near-interfacial O_i defect in the a-SiO₂/single-layer MoS₂ heterostructure, 0.1 Å into the monolayer MoS2 from interface 1, bonded to 1 S at charge 0, bonded to 1 S at charge -2 by r2SCAN+rVV10 (remark: one site in one model; shallow levels aren't counted) -> stable charge state across the band gap of monolayer MoS₂ 0.00 e